Simulation summary

crystal	symmetry	system	theory	remark	intrinsic resistivity at 300 K [μΩ·cm]
Mo₃TaNb₄	No. 123	-	GGA-PBEsol	-	7.4
AlNiTa₄	No. 97	-	GGA-PBEsol	doubtful	99.9
W₅Mo₃	No. 25	using the Nb₃W₅ cell parameters	GGA-PBEsol	-	18.6
Zr₂Ge	No. 140	-	GGA-PBEsol	doubtful: two programs disagree under PBEsol	20.2
PdNbTa	No. 129	-	GGA-PBEsol	-	19.1
SrCa2Au3	P4/mmm	on the lattice of SrCa2Zn3	r²SCAN	-	17.4
SnCd₂Ti	No. 123	-	r²SCAN	-	15.1
IrCu2Al3	Cmmm	-	r²SCAN	-	11.5